| compound | space group | system | method | mean surface energy [J/m²] | mean tensile surface stress averaged over directions [N/m] |
|---|---|---|---|---|---|
| Sc2Ni3Si | P63/mmc | (0001) surface plane, outermost layer half a layer of Sc, subsurface Si and, on the other side, outermost layer half a layer of Sc, subsurface 3 Ni | DFT (r2SCAN) | 2.03 | 2.0 |